[r²SCAN shifted to the HSE06 gap with spin–orbit coupling] rhombohedral BiI3: calculated onset above band gap = 0.04 eV, onset of direct absorption at 10 per μm = 2.04 eV, direct absorption at 589 nm = 12 per μm, efficiency of an ideal solar cell 0.5 μm thick by direct absorption = 24.4 %
[r²SCAN] MgZn [#221]: electrons per atom (filled shells, Zn 3d) = 10, band centre from the Fermi level (filled shells, Zn 3d) = -7.73 eV
[r²SCAN] Zr2RuIn [#10]: quadrupole coupling size (Ru) = 77.6 MHz, highest NQR line (Ru) = 22.9 MHz, field gradient Vzz (In) = -8.11 ×10²¹ V/m², field gradient's asymmetry (In) = 0.03, quadrupole coupling size (In) = 151 MHz, highest NQR line (In) = 25.2 MHz
[r²SCAN] Ca2MoNi3P4 [#115]: quadrupole coupling size (Mo) = 1.11 MHz, highest NQR line (Mo) = 0.334 MHz
[r²SCAN+rVV10] Ba3GeI2 [Fddd]: bulk over shear modulus = 1.78, longitudinal sound speed = 2.88 km/s, transverse sound speed = 1.63 km/s, mean sound speed = 1.82 km/s, Debye temperature = 154 K, minimum lattice thermal conductivity = 0.28 W/(m K)
[r²SCAN] Ba6PtAu5 [#65]: wavelength (dip in reflectance) = 570 nm, reflectance (dip in reflectance) = 27 %
[r²SCAN+rVV10] Co(C10H8N2)(C2O4) [#5]: energy above hull = 207 meV/atom, cohesive energy = 5.38 eV/atom, density = 1.54 g/cm³
[r²SCAN+rVV10] C20H17NO8S2 [#1]: elastic constant (C45) = 2.9 GPa, elastic constant (C46) = -1.7 GPa, elastic constant (C56) = 0.5 GPa
[r²SCAN+rVV10] Pd2S3 [#63]: energy of formation = -0.32 eV/atom
[r²SCAN+rVV10] Sr2ZrSe4 [#55]: distance to the next valence band = 0.29 eV
[r²SCAN] Ca3In [#194]: states at the Fermi level = 0.31 per eV per atom
[r²SCAN] alpha-WB [I41/amd]: interband ε2 (3 eV) = 14, interband ε2 (5 eV) = 11